DFT results

Within r2SCAN, B_Si at the (113) twin boundary in C54 TiSi<sub>2</sub> (occupying the Si site 0.6 Å away from the GB plane, solute areal density 1/(0.72 nm²), shortest axis a, longest axis c) (remark: not checked against measurements; the solute relaxes over 1 Å off that site) is found to have a segregation energy from a substitutional site in bulk TiSi2 (negative if bound) of -1.33 eV.